First-principles data

Compound & Case & Functional & Result \\
\hline
RuO(C₂H₄)F₃* on Ru(0001) & - & rev-vdW-DF2 & d_Ru–C of the adsorbed species 2.11 Å; C–C bond length in the adsorbate 1.52 Å; maximum Ru-F bond length within the adsorbate 2.35 Å; d_Ru–O of the adsorbed species 2.10 Å \\
Ru(acac)2(CO) adsorbed on Ru/Si-terminated CsCl-type RuSi(110) & acac: acetylacetonate & rev-vdW-DF2 & d_Ru–C of the adsorbed species 1.96 Å \\